r2SCAN predicts that brannerite-type zinc metavanadate has an elastic constant (C44) of 49.3 GPa, an elastic constant (C55) of 45.5 GPa, an elastic constant (C66) of 52.3 GPa, an elastic constant (C15) of -20.1 GPa, an elastic constant (C25) of -53.0 GPa and an elastic constant (C35) of -49.8 GPa.
r2SCAN gives MnNi6As [P4/mmm] a volume of 11 Å³ per atom.